cubic Ag1 Cl6 Rb2 Rh1 in Fm-3m
functional: PBEsol
elastic constant C44: 12.54 GPa
Poisson's ratio (Hill average): 0.335
longitudinal speed of sound in a polycrystal: 3.843 km/s
transverse speed of sound in a polycrystal: 1.916 km/s
elastic Debye temperature: 221.1 K

triclinic Ag3 Ca3 Ga1 in P-1, Hg<sub>Ga</sub> defect, 1 of 4 replaced
functional: r2SCAN
density of states within about 0.4 eV of the Fermi level: 0.543 states/eV per atom